YZrP2 (space group R-3m) by r2SCAN+SOC => formation energy from the elements -1.71 eV atom⁻¹
Cu1 Ga1 Ni1 Pd1 (space group I-4m2) by MACE-MPA-0 (machine-learned potential) => B0 156 GPa
Ag1 Bi1 Pb1 (space group P63mc), keeping the CdAgBi lattice by HISS => theoretical band gap Eg 0.00 eV
Mn4 Ni1 Pt1 (space group Cmmm) by PBEsol (remark: doubtful) => B0 165 GPa